Computed values

crystal & space group & system & theory & remark & result \\
\hline
monoclinic ZrO2 & - & H(i), charge 0, spin 1/2, about C1 symmetry, nucleus: Zr with 7 O at 2.05 to 2.30 Å, 5.71 Å from the atom with the most spin & PBEsol on HSE06 geometries & not checked against measurements; this charge is never the stable one & quadrupolar coupling constant of ⁹¹Zr -24.6 MHz \\
HfZrO4 & Pc, #7 & V(O)–F(O), polar orthorhombic phase, Hf and Zr in alternate (001) planes, charge 0, spin 1/2, on the O site with 2 Hf and 1 Zr at a mean 2.11 Å and the O site with 2 Hf and 2 Zr at a mean 2.19 Å, about C1 symmetry, nucleus: Zr with 6 O at 2.05 to 2.27 Å, 3.53 Å from the atom with the most spin & r²SCAN on HSE06 geometries & not checked against measurements & quadrupolar coupling constant of ⁹¹Zr -23.2 MHz \\
quartz (SiO2) & P3221, #154 & Zr(Si), charge -1, spin 1/2, about C2 symmetry, nucleus: Zr with 4 O at 2.00 to 2.02 Å, part of the defect and with the most spin & PBEsol on HSE06 geometries & not checked against measurements; a lower, rearranged state exists & quadrupolar coupling constant of ⁹¹Zr -58.4 MHz \\
ZrSiO4 & I41/amd & vacancy of Si, charge -1, spin 1/2, about C1 symmetry, nucleus: Zr with 8 O at 1.95 to 2.37 Å, 4.3 Å from the atom with the most spin & r²SCAN on HSE06 geometries & the state is in doubt & quadrupolar coupling constant of ⁹¹Zr -43.9 MHz; Voronoi atomic spin population ρ 0.003 electrons \\